CaAlGe in P63/mmc
functional: r2SCAN
free-carrier plasma frequency: 2.42 eV
root-mean-square Fermi velocity: 5.19 ×10⁵ m/s
bulk resistivity × electron mean free path: 48.0 ×10⁻¹⁶ Ω m²
lowest plasma frequency ω_p: 2.22 eV
plasma frequency along the direction where it is highest: 2.51 eV
resistivity–mean free path product along the best axis: 41.7 ×10⁻¹⁶ Ω m²

ZrTi2Ni2Pd2As4 in Pm
functional: r2SCAN
free-carrier plasma frequency: 1.01 eV
root-mean-square Fermi velocity: 2.20 ×10⁵ m/s
bulk resistivity × electron mean free path: 111 ×10⁻¹⁶ Ω m²
lowest plasma frequency ω_p: 0.81 eV
plasma frequency along the direction where it is highest: 1.10 eV
resistivity–mean free path product along the best axis: 90.5 ×10⁻¹⁶ Ω m²

NpAm2N4 in Pbam
functional: r2SCAN
free-carrier plasma frequency: 0.36 eV
root-mean-square Fermi velocity: 0.67 ×10⁵ m/s
bulk resistivity × electron mean free path: 271 ×10⁻¹⁶ Ω m²
lowest plasma frequency ω_p: 0.10 eV
plasma frequency along the direction where it is highest: 0.47 eV
resistivity–mean free path product along the best axis: 170 ×10⁻¹⁶ Ω m²

CaSn5 in Cmmm
functional: r2SCAN
free-carrier plasma frequency: 5.91 eV
root-mean-square Fermi velocity: 9.01 ×10⁵ m/s
bulk resistivity × electron mean free path: 13.8 ×10⁻¹⁶ Ω m²
lowest plasma frequency ω_p: 5.27 eV
plasma frequency along the direction where it is highest: 6.21 eV
resistivity–mean free path product along the best axis: 12.4 ×10⁻¹⁶ Ω m²

MgPd5Au6 in Immm
functional: r2SCAN
free-carrier plasma frequency: 5.39 eV
root-mean-square Fermi velocity: 7.68 ×10⁵ m/s
bulk resistivity × electron mean free path: 13.9 ×10⁻¹⁶ Ω m²
lowest plasma frequency ω_p: 4.95 eV
plasma frequency along the direction where it is highest: 5.75 eV
resistivity–mean free path product along the best axis: 12.6 ×10⁻¹⁶ Ω m²

MnPt2Zn6 in C2/m
functional: r2SCAN
free-carrier plasma frequency: 5.78 eV
root-mean-square Fermi velocity: 8.22 ×10⁵ m/s
bulk resistivity × electron mean free path: 13.0 ×10⁻¹⁶ Ω m²
lowest plasma frequency ω_p: 4.95 eV
plasma frequency along the direction where it is highest: 6.56 eV
resistivity–mean free path product along the best axis: 10.3 ×10⁻¹⁶ Ω m²

BaCoGe in P4/nmm
functional: r2SCAN+rVV10
free-carrier plasma frequency: 2.20 eV
root-mean-square Fermi velocity: 3.26 ×10⁵ m/s
bulk resistivity × electron mean free path: 35.3 ×10⁻¹⁶ Ω m²
lowest plasma frequency ω_p: 1.21 eV
plasma frequency along the direction where it is highest: 2.55 eV
resistivity–mean free path product along the best axis: 27.1 ×10⁻¹⁶ Ω m²

Hf2Mn3Ge in R-3m
functional: r2SCAN
free-carrier plasma frequency: 3.12 eV
root-mean-square Fermi velocity: 2.82 ×10⁵ m/s
bulk resistivity × electron mean free path: 15.7 ×10⁻¹⁶ Ω m²
lowest plasma frequency ω_p: 3.02 eV
plasma frequency along the direction where it is highest: 3.32 eV
resistivity–mean free path product along the best axis: 14.9 ×10⁻¹⁶ Ω m²

Gd2YCuAl3Si2 in Amm2
functional: r2SCAN
free-carrier plasma frequency: 3.01 eV
root-mean-square Fermi velocity: 4.09 ×10⁵ m/s
bulk resistivity × electron mean free path: 23.5 ×10⁻¹⁶ Ω m²
lowest plasma frequency ω_p: 2.53 eV
plasma frequency along the direction where it is highest: 3.45 eV
resistivity–mean free path product along the best axis: 18.3 ×10⁻¹⁶ Ω m²

Y2AuAl8 in P4/mmm
functional: r2SCAN
free-carrier plasma frequency: 4.58 eV
root-mean-square Fermi velocity: 6.70 ×10⁵ m/s
bulk resistivity × electron mean free path: 17.6 ×10⁻¹⁶ Ω m²
lowest plasma frequency ω_p: 3.10 eV
plasma frequency along the direction where it is highest: 5.16 eV
resistivity–mean free path product along the best axis: 14.7 ×10⁻¹⁶ Ω m²

Ti4GaC2Sb in P-6m2
functional: r2SCAN
free-carrier plasma frequency: 3.88 eV
root-mean-square Fermi velocity: 4.78 ×10⁵ m/s
bulk resistivity × electron mean free path: 16.1 ×10⁻¹⁶ Ω m²
lowest plasma frequency ω_p: 1.81 eV
plasma frequency along the direction where it is highest: 4.57 eV
resistivity–mean free path product along the best axis: 11.7 ×10⁻¹⁶ Ω m²

Ni16GeP5 in P-1
functional: r2SCAN
free-carrier plasma frequency: 2.26 eV
root-mean-square Fermi velocity: 2.14 ×10⁵ m/s
bulk resistivity × electron mean free path: 22.1 ×10⁻¹⁶ Ω m²
lowest plasma frequency ω_p: 1.63 eV
plasma frequency along the direction where it is highest: 2.73 eV
resistivity–mean free path product along the best axis: 16.2 ×10⁻¹⁶ Ω m²

Nb4InB2S in P-6m2
functional: r2SCAN
free-carrier plasma frequency: 3.32 eV
root-mean-square Fermi velocity: 4.34 ×10⁵ m/s
bulk resistivity × electron mean free path: 20.8 ×10⁻¹⁶ Ω m²
lowest plasma frequency ω_p: 3.21 eV
plasma frequency along the direction where it is highest: 3.38 eV
resistivity–mean free path product along the best axis: 19.8 ×10⁻¹⁶ Ω m²

Mg3Au4Ga4 in Immm
functional: r2SCAN
free-carrier plasma frequency: 5.89 eV
root-mean-square Fermi velocity: 8.79 ×10⁵ m/s
bulk resistivity × electron mean free path: 13.7 ×10⁻¹⁶ Ω m²
lowest plasma frequency ω_p: 5.12 eV
plasma frequency along the direction where it is highest: 6.29 eV
resistivity–mean free path product along the best axis: 12.6 ×10⁻¹⁶ Ω m²

Sr2In2Ge3 in C2/m
functional: r2SCAN
free-carrier plasma frequency: 2.13 eV
root-mean-square Fermi velocity: 3.66 ×10⁵ m/s
bulk resistivity × electron mean free path: 43.2 ×10⁻¹⁶ Ω m²
lowest plasma frequency ω_p: 1.42 eV
plasma frequency along the direction where it is highest: 2.61 eV
resistivity–mean free path product along the best axis: 28.8 ×10⁻¹⁶ Ω m²

V4InGeN2 in P-6m2
functional: r2SCAN
free-carrier plasma frequency: 2.74 eV
root-mean-square Fermi velocity: 2.91 ×10⁵ m/s
bulk resistivity × electron mean free path: 20.3 ×10⁻¹⁶ Ω m²
lowest plasma frequency ω_p: 1.65 eV
plasma frequency along the direction where it is highest: 3.15 eV
resistivity–mean free path product along the best axis: 15.2 ×10⁻¹⁶ Ω m²